DFT results

## RbSnSb (#160)
r2SCAN+rVV10 results
ΔE(VB1–VB2): 0.46 eV

## Ca3MgBr2Cl6 (#12)
r2SCAN+rVV10 results
ΔE(VB1–VB2): 0.02 eV

## Ca2GaSbO6 (#14)
DFT (r2SCAN) results
ΔE(VB1–VB2): 0.00 eV

## ZrS2 (#87)
r2SCAN+rVV10 results
ΔE(VB1–VB2): 0.02 eV

## C4H4Ag2O4S (P21/c)
r2SCAN+rVV10 results
ΔE(VB1–VB2): 0.00 eV

## CsTlPbF6 (#149)
DFT (r2SCAN) results
ΔE(VB1–VB2): 1.26 eV

## ZnInGaTe4 (I-4)
r2SCAN+rVV10 results
ΔE(VB1–VB2): 0.00 eV

## ZrP2Se6 (#146)
r2SCAN+rVV10 results
ΔE(VB1–VB2): 0.23 eV

## Cs2ThIBr5 (#107)
r2SCAN+rVV10 results
ΔE(VB1–VB2): 0.00 eV

## ZnPt(CN)4 (#132)
DFT (r2SCAN) results
ΔE(VB1–VB2): 0.00 eV

## C14H11NO4 (C2/c)
r2SCAN+rVV10 results
ΔE(VB1–VB2): 0.12 eV

## LaMgGeF (#129)
DFT (r2SCAN) results
ΔE(VB1–VB2): 0.00 eV

## La2GeS5 (#14)
r2SCAN+rVV10 results
ΔE(VB1–VB2): 0.14 eV

## C12H16AgClN4O6 (P-421c)
r2SCAN+rVV10 results
ΔE(VB1–VB2): 0.00 eV

## C16H15N3O2S (#2)
r2SCAN+rVV10 results
ΔE(VB1–VB2): 0.01 eV

## MgSn(AsO4)2 (C2/m)
DFT (r2SCAN) results
ΔE(VB1–VB2): 0.67 eV

## SrMg5P4 (P-3m1)
DFT (r2SCAN) results
ΔE(VB1–VB2): 0.18 eV

## Na3(CO3)F (#167)
DFT (r2SCAN) results
ΔE(VB1–VB2): 0.13 eV

## RbSr4(BO3)3 (#40)
DFT (r2SCAN) results
ΔE(VB1–VB2): 0.00 eV

## Nd2Ta2O7Cl2 (C2/m)
DFT (r2SCAN) results
ΔE(VB1–VB2): 0.12 eV

## LiScNiPb (#216)
DFT (r2SCAN) results
ΔE(VB1–VB2): 0.00 eV

## Sm2Te4O11 (#15)
DFT (r2SCAN) results
ΔE(VB1–VB2): 0.15 eV

## CsKCd2P2 (#164)
r2SCAN+rVV10 results
ΔE(VB1–VB2): 0.00 eV

## LiBH4 (#40)
DFT (r2SCAN) results
ΔE(VB1–VB2): 0.08 eV

## Y2SiI2 (#166)
r2SCAN+rVV10 results
ΔE(VB1–VB2): 0.00 eV

## RbZnInAs2 (#12)
r2SCAN+rVV10 results
ΔE(VB1–VB2): 0.14 eV

## (NH3OH)C3H2O2N9 (P1)
r2SCAN+rVV10 results
ΔE(VB1–VB2): 0.88 eV

## CsCuS3 (#15)
r2SCAN+rVV10 results
ΔE(VB1–VB2): 0.39 eV

## Cs2CaCe2S6 (#12)
r2SCAN+rVV10 results
ΔE(VB1–VB2): 0.04 eV

## C6H8O4 (#1)
r2SCAN+rVV10 results
ΔE(VB1–VB2): 0.59 eV

## LaCu3Se3 (#148)
DFT (r2SCAN) results
ΔE(VB1–VB2): 0.00 eV

## RbKBr2 (#166)
r2SCAN+rVV10 results
ΔE(VB1–VB2): 0.00 eV